Simulation summary

We ran SG4 on orthorhombic AuRb₃Br₂ (Immm, orthorhombic) and found that its E_f is -1.15 eV/atom.